layered hexagonal (held flat) AlN with Lu on 8.33% of the cation sites, clamped to the wurtzite phase's (0001) plane at +3% biaxial strain, one quasi-random Al44Lu4N48 cell; HSE06 on r2SCAN+rVV10 geometries (remark: not checked against measurements); highest filled level relative to the wurtzite film's (aligned at the anions): 1.07 eV; lowest empty level relative to the wurtzite film's (aligned at the anions): 0.61 eV
layered hexagonal (held flat) GaN with Gd on 16.7% of the cation sites, clamped to the wurtzite phase's (0001) plane at -3% biaxial strain, one quasi-random Ga40Gd8N48 cell; HSE06 on r2SCAN+rVV10 geometries (remark: not checked against measurements; 4f levels left out); highest filled level relative to the wurtzite film's (aligned at the anions): 0.20 eV; lowest empty level relative to the wurtzite film's (aligned at the anions): -0.65 eV
AlN in the flat-layer P6_3/mmc-type hexagonal structure (planarity imposed), 33.3% of cation sites occupied by Lu, film constrained in plane to the (0001) net of the wurtzite phase, equibiaxial strain -2%, alloy modeled by one Al₃₂Lu₁₆N₄₈ SQS; HSE06 on r2SCAN+rVV10 geometries (remark: not checked against measurements); highest filled level relative to the wurtzite film's (aligned at the anions): 1.02 eV; lowest empty level relative to the wurtzite film's (aligned at the anions): -0.45 eV
layered hexagonal (held flat) Al0.75Sc0.25N with Y on 8.33% of the cation sites, clamped to the wurtzite phase's (0001) plane at 0% biaxial strain, one quasi-random Al32Sc12Y4N48 cell; HSE06 on r2SCAN+rVV10 geometries (remark: not checked against measurements); highest filled level relative to the wurtzite film's (aligned at the anions): 1.31 eV; lowest empty level relative to the wurtzite film's (aligned at the anions): -0.64 eV